DFT results

Crystal & Symmetry & Case & Theory & Result \\
\hline
β-Lu$_{2}$Si$_{2}$O$_{7}$ & - & (110) surface plane, on: cation & r2SCAN & adsorption energy of H2O on a metal or metalloid ion -1.25 eV; adsorption energy of NH3 on a metal or metalloid ion -1.20 eV; adsorption energy of H2O on a metal or metalloid ion less that of NH3 -0.05 eV \\
Cu1 Sb2 & Pnnm & - & r2SCAN & shear modulus 24 GPa; Young's modulus 66 GPa \\